Al2 Cu1 Ni1 Rh1 [P3m1], at 3 GPa by LDA -> calculated VBM–CBM gap 0.00 eV